When Ag2 Mg1 Sr1 (No. 194) is calculated with r2SCAN, the daylight through a 10 nm film is 52 %, the width of hyperbolic range is 0.00 eV and the mean interband ε2 from 800 to 2500 nm is 26.